Simulation summary

- rutile germania (No. 136), Sb incorporated on the Ge sublattice neighboring a vacant Ge site (SbGe–VGe), charge -2, spin 1/2, about C1 symmetry, nucleus: Sb with 6 O at 1.86 to 2.04 Å, part of the defect, 4.44 Å from the atom with the most spin: DD-PBE0 on HSE06 geometries (remark: the isotropic part lacks core polarization) isotropic HFCC a<sub>iso</sub> of antimony-121 -3.37 MHz, axial hyperfine parameter b of ¹²¹Sb (A∥ = A<sub>iso</sub> + 2b) 0.19 MHz